DFT results

We ran PBEsol on ordered Ga0.4Al0.6 (Immm, #71) and found that its N(E) within ~0.4 eV of EF is 0.397 states/eV per atom.
When S substituting for N in Ti4C3N (Pm-3m) (1 in 4) is calculated with PBE, the N(E) within ~0.4 eV of EF is 0.272 states/eV per atom.
We ran PBEsol on a Ge_Si center in A15 trivanadium silicide (Pm-3n, #223) (1/8 substitution) and found that its N(E) within ~0.4 eV of EF is 1.246 states/eV per atom.
When a Sn_Al center in ordered Ga0.5Al0.5 (R-3m, #166) (1/16 substitution) is calculated with LDA (remark: doubtful), the N(E) within ~0.4 eV of EF is 0.412 states/eV per atom.
When a neutral C_i center in YSc3B8 (P6/mmm, #191) (24-atom host supercell) is calculated with r2SCAN, the N(E) within ~0.4 eV of EF is 0.266 states/eV per atom.
We ran PBE+D3(BJ) on a neutral V_Ta center (site 1 of 3) in Ta3MoSe8 (P1, #1) (24-atom host supercell) and found that its N(E) within ~0.4 eV of EF is 0.494 states/eV per atom.
When a neutral S-on-Se antisite (next to 3 Ti) in TiMoS2Se2 (P3m1) (24-atom cell) is calculated with r2SCAN+rVV10 (remark: doubtful), the N(E) within ~0.4 eV of EF is 0.203 states/eV per atom.
We ran PBE+D3(BJ) on a neutral Bi_In center in In2SbBi (P4mm, #99) (32-atom host supercell) and found that its N(E) within ~0.4 eV of EF is 0.318 states/eV per atom.